Simulation summary

Compound	Space group	Functional	Average DOS within approximately ±0.2 eV of the Fermi level [states/eV per atom]	Largest local spin magnetic moment μ_spin [μB]	Largest absolute orbital contribution to an atom's magnetic moment [μB]
Mo2Mn3Si	R-3m	PBEsol+SOC	1.112	1.287	0.012